Calculated properties

At the GGA-PBE level, CdLi2GeSe4 in I-42m shows a lowest optical-branch frequency at the BZ center (negative for an imaginary mode) of 54.79 1/cm, a one-third of the trace of the high-frequency dielectric tensor of 6.328 and a direction-averaged n(0) of 2.515.
According to rigid-ion Morse (force field), cuprite Cu2O (-3% strain applied along the [111] axis) has a lowest optical-branch frequency at the BZ center (negative for an imaginary mode) of -49.96 1/cm.
According to PET-OMAD-S (machine-learned potential), AgO in P42/mmc (-1.6% biaxial strain in the (001) plane) has a lowest optical-branch frequency at the BZ center (negative for an imaginary mode) of 111.7 1/cm.
According to SevenNet-0 (machine-learned potential), MnGe3SSe3 in R3m (remark: doubtful: it relaxed to a cell whose proportions differ from the given one's by over 8%) has a lowest optical-branch frequency at the BZ center (negative for an imaginary mode) of 15.17 1/cm.
At the MACE-MPA-0+D3(BJ) (machine-learned potential) level, TiSiN2O in Cc (-1.2% biaxial strain in the (001) plane) (remark: doubtful: it relaxed to a cell whose proportions differ from the given one's by over 8%) shows a lowest optical-branch frequency at the BZ center (negative for an imaginary mode) of 120.5 1/cm.
According to Stillinger-Weber (force field), HgCdSeTe in R3m ((0001) biaxial strain, ε = +1%) has a lowest optical-branch frequency at the BZ center (negative for an imaginary mode) of 52.03 1/cm.
According to Stillinger-Weber (force field), Cd7HgSe8 in P3m1 has a lowest optical-branch frequency at the BZ center (negative for an imaginary mode) of 24.21 1/cm.
According to SevenNet-l3i5 (machine-learned potential), TiLaRbO4 in I4mm has a lowest optical-branch frequency at the BZ center (negative for an imaginary mode) of -133.6 1/cm.
According to revPBE+D3, zinc-blende GaN (+2.4% strain applied along the [001] axis) has a lowest optical-branch frequency at the BZ center (negative for an imaginary mode) of 565.5 1/cm.
At the GGA-PBEsol level, AlGaIn2O6 in P-6m2 ((0001) biaxial strain, ε = +1.2%) shows a lowest optical-branch frequency at the BZ center (negative for an imaginary mode) of 87.82 1/cm, a one-third of the trace of the high-frequency dielectric tensor of 4.282, a direction-averaged n(0) of 2.069 and a ne − no of -0.023.
According to DFT-LDA, rock-salt SnSe in Fm-3m (+1.5% [001] uniaxial strain, lateral dimensions fixed) has a lowest optical-branch frequency at the BZ center (negative for an imaginary mode) of 13.95 1/cm.
At the DFT-LDA level, AlSb in R-3m (at a pressure of 2 GPa) shows a lowest optical-branch frequency at the BZ center (negative for an imaginary mode) of 65.50 1/cm.
At the GGA-PBEsol level, InBe3 in P-6m2 shows a lowest optical-branch frequency at the BZ center (negative for an imaginary mode) of 59.59 1/cm.
According to PET-OMAD-S (machine-learned potential), TiSi in Cmmm has a lowest optical-branch frequency at the BZ center (negative for an imaginary mode) of 183.0 1/cm.
According to DFT-LDA, Al2GaIn3P6 in P3m1 has a lowest optical-branch frequency at the BZ center (negative for an imaginary mode) of 39.45 1/cm.
According to GGA-PBEsol, O3-type NaCrS2 in R-3m (-3% biaxial strain in the (0001) plane, other dimensions held) has a lowest optical-branch frequency at the BZ center (negative for an imaginary mode) of 159.2 1/cm.
At the PET-OMat-S (machine-learned potential) level, RuCu2Al in Fm-3m shows a lowest optical-branch frequency at the BZ center (negative for an imaginary mode) of 177.1 1/cm.
According to GGA-PBE, B2 RuV in Pm-3m ((001) biaxial strain, ε = -1%) has a lowest optical-branch frequency at the BZ center (negative for an imaginary mode) of 65.09 1/cm.
At the GGA-PBEsol level, Ge in Ia-3 (at 1 GPa) shows a lowest optical-branch frequency at the BZ center (negative for an imaginary mode) of 70.61 1/cm.
At the PET-OMAD-S (machine-learned potential) level, AlGaAsSb in C2/m shows a lowest optical-branch frequency at the BZ center (negative for an imaginary mode) of -82.54 1/cm.
At the PET-OMat-S (machine-learned potential) level, TaNiN2 in P-6m2 shows a lowest optical-branch frequency at the BZ center (negative for an imaginary mode) of -163.1 1/cm.
According to PET-MAD-S 1.6 (machine-learned potential), Sn5Ge2Si5 in Pmm2 has a lowest optical-branch frequency at the BZ center (negative for an imaginary mode) of 40.88 1/cm.
At the PET-MAD-S 1.6 (machine-learned potential) level, ordered Ge0.5Si2.5N4 in Pm (+3% [010] uniaxial strain, lateral dimensions fixed) shows a lowest optical-branch frequency at the BZ center (negative for an imaginary mode) of 154.0 1/cm.
At the r²SCAN level, Ru2LaKO6 in Amm2 ((001) biaxial strain, ε = +3.6%) shows a lowest optical-branch frequency at the BZ center (negative for an imaginary mode) of 96.27 1/cm.
At the PET-OMAD-S (machine-learned potential) level, a sheet of InI (-0.5% uniaxial strain in its plane, at right angles to a shortest lattice vector) shows a lowest optical-branch frequency at the BZ center (negative for an imaginary mode) of 24.47 1/cm.
At the GGA-PBE level, ordered CdS0.5Te0.5 in P-4m2 ((110) biaxial strain, ε∥ = +1.5%, ε⊥ = 0) shows a lowest optical-branch frequency at the BZ center (negative for an imaginary mode) of 44.84 1/cm.
At the DFT-LDA level, anti-K2NiF4-type Ca4P2O ((110) biaxial strain, ε∥ = +2.25%, ε⊥ = 0) shows a lowest optical-branch frequency at the BZ center (negative for an imaginary mode) of 87.80 1/cm, a one-third of the trace of the high-frequency dielectric tensor of 7.984 and a direction-averaged n(0) of 2.826.
At the MACE-MPA-0 (machine-learned potential) level, Pb2ZrTiO6 in P4/mmm (started as P4/mmm) shows a lowest optical-branch frequency at the BZ center (negative for an imaginary mode) of -255.9 1/cm.
According to GGA-PBE, ε-Ti2N in P42/mnm (+3% strain applied along the [100] axis) has a lowest optical-branch frequency at the BZ center (negative for an imaginary mode) of 92.94 1/cm.
According to PET-MAD-S 1.6 (machine-learned potential), HgGeN2 in P3m1 has a lowest optical-branch frequency at the BZ center (negative for an imaginary mode) of 56.36 1/cm.
At the r²SCAN level, orthorhombic PdTi martensite (+4.5% strain applied along the [010] axis) shows a lowest optical-branch frequency at the BZ center (negative for an imaginary mode) of 78.59 1/cm.
At the GGA-PBE level, HfNiGe2 in Pmc21 shows a lowest optical-branch frequency at the BZ center (negative for an imaginary mode) of 53.60 1/cm.